Calculated properties

Task: estimate the MACE-MPA-0 (machine-learned potential) result for NbBiBa2O6 [No. 123].
Answer: heat of formation -2.47 eV/atom

Task: estimate the DFT-PBE result for NbTaCrC3 [No. 107] (remark: doubtful: it includes the strain energy of another functional's geometry).
Answer: heat of formation -0.33 eV/atom

Q: What does DFT-PBE give for Al2AsSb [R3m]?
A: The heat of formation is -0.29 eV/atom.

Task: estimate the PET-OMat-S (machine-learned potential) result for MoVSi4 [No. 65].
Answer: heat of formation -0.45 eV/atom

Measurements on NbN (phase not stated) find a formation enthalpy of -236.4 kJ/mol, or -1.225 eV/atom (298.15 K).
Task: estimate the SCAN result for WC-type NbN [No. 187] (remark: doubtful: it includes the strain energy of another functional's geometry).
Answer: heat of formation -1.33 eV/atom

Q: What does DFT (LDA) give for AuFe [R-3m]?
A: The heat of formation is 0.33 eV/atom.

Task: estimate the DFT-PBE result for ReTiS3Se [No. 156] (remark: doubtful: it includes the strain energy of another functional's geometry).
Answer: heat of formation -0.70 eV/atom

Task: estimate the SevenNet-0 (machine-learned potential) result for ordered ZrS1.5Se0.5 [No. 187] (remark: doubtful: it includes the strain energy of another functional's geometry).
Answer: heat of formation -1.34 eV/atom

Task: estimate the DFT-PBE result for VZrSi2 [No. 47] (remark: doubtful: it includes the strain energy of another functional's geometry).
Answer: heat of formation -0.33 eV/atom

Q: What does DFT-PBE give for Sn2LaKO6 [No. 123]?
A: The heat of formation is -2.08 eV/atom.

Q: What does DFT-PBEsol give for Ga2Cd3Pt3 [No. 25]?
A: The heat of formation is -0.20 eV/atom.

Task: estimate the DFT (LDA) result for GaGe3 [No. 225].
Answer: heat of formation 0.25 eV/atom